First-principles data

Crystal	Symmetry	System	Method	Remark	Result	experiment
La3ZnO	Imma	-	phonons alone in r2SCAN, at 300 K	-	mean free path of electrons at 300 K in r2SCAN, with any correction for spin-orbit coupling 2.6 nm; phonon-limited resistivity at 300 K 96.78 μΩ cm	-
wurtzite cadmium sulfide	-	temperature: 300	r2SCAN+rVV10	-	lattice thermal conductivity along c at 300 K by the Boltzmann equation in r2SCAN 10.77 W/(m K)	thermal conductivity = 20 W/(m K) (along c, 300 K)
Sr4BiO7	P2_1	(010) face	r²SCAN	may be polar	surface energy 0.9 J/m²	-
Y3GaO6	Cmc2_1	-	PBE0	-	volume 13 Å³ per atom	-
Ba2Al6O11	Pnnm	-	PBE0	-	volume 12 Å³ per atom	-
ZnAlSbTe	R3m	-	HSE06, on the structure from r2SCAN+rVV10	-	electronic permittivity in HSE06 8.64	-
In3Se2	R-3m	-	r²SCAN	-	formation energy -0.4 eV per atom	-
La5Pt2	C2/c	(111) face	r²SCAN	-	work function 2.7 eV	-